We ran HSE06-D3(BJ)//r2SCAN+rVV10 on the reaction O-Hf(NEtMe)3* → O-HfH(NEtMe)2* + MeN=CHMe (β-hydride elimination; following O-H* + Hf(NEtMe)4 → O-Hf(NEtMe)3* + HNEtMe; the grafted Hf is bonded to one O and one OH of the surface) on low-cristobalite SiO2(101) with 4.9 single silanol groups per square nanometre (cell cross-section 1.63 nm² parallel to the surface) (remark: not checked against measurements; the saddle may be that of another motion) and found that its E_act is 1.77 eV, its reverse reaction barrier relative to the adsorbed product state is 0.45 eV and its max(E_j − E_i) over all states i and later states j of the reaction path, including the desorbed state is 2.24 eV.
When the reaction SiH3Cl(g) → SiH2Cl* + H* (dissociative adsorption) at two bonded surface atoms (bare Ge and bare Ge) on otherwise H-terminated Ge(110) (cell cross-section 1.36 nm² parallel to the surface) is calculated with rev-vdW-DF2//r2SCAN+rVV10 (remark: r2SCAN+rVV10 missed its lab check on barriers), the E_a from the adsorbed state is 0.75 eV, the saddle-point energy relative to the separated reactants is 0.46 eV, the activation energy for the back reaction is 1.72 eV and the overall activation energy, largest rise from any state to a later one is 0.75 eV.